Calculated properties

| crystal | space group | system | method | remark | result |
|---|---|---|---|---|---|
| orthorhombic Ba₆PtAg | Amm2 | - | r²SCAN+D3(BJ) | - | V/N 46 Å3/atom |
| orthorhombic IrNiSi₂ | Pmm2 | - | GGA-PBEsol | - | electrical resistivity at 300 K 24 μΩ-cm |
| tetragonal CaNi₄AsP₂ | P4/mmm | - | r²SCAN | - | a-axis lattice constant 3.895 Å; c-axis lattice parameter 7.268 Å; calculated density 6.199 g/cm³; average nearest-neighbor distance 2.353 Å |
| monoclinic Ti₂TaW₅ | C2/m | +1.5% (001) biaxial strain | GGA-PBEsol | without LO-TO splitting | maximum zone-center phonon frequency (no LO-TO splitting) 292 cm^-1 |
| rhombohedral NbTe₂ | R3m | - | DFT-LDA | - | density of electronic states g(E) within roughly 0.2 eV on either side of the Fermi level 0.976 states/eV per atom; average band velocity magnitude at E_F 2.483 10⁵ m/s |
| MgInGa4O8 | F-43m | - | GGA-PBEsol | without LO-TO splitting | maximum zone-center phonon frequency (no LO-TO splitting) 631 cm^-1 |
| BaSi2 | P4332 | - | vdW-DF3-opt2 | - | lowest zone-centre optic mode frequency (negative when imaginary) 56.12 cm^-1 |
| hexagonal Zr₄AlSiN₂ | P6̄m2 | - | GGA-PBEsol | - | bulk modulus B 162 GPa |
| hexagonal SiSn | P6̄m2 | at 1.5 GPa | HSE | - | computed smallest valence-to-conduction band gap at the same k-point 0.747 eV |
| PbCdSSe | C2/m | - | vdW-DF2 | - | V/N 28 Å3/atom |
| orthorhombic InAl₃N₃P | Amm2 | cell parameters taken from GaAl₃N₃P | GGA-PBEsol | - | average nearest-neighbor distance 1.983 Å; average distance from the In site to its 4 nearest neighbors 2.201 Å |
| hexagonal HfRhP | P6̄2m | - | MACE-MPA-0 (machine-learned potential) | - | V/N 15 Å3/atom |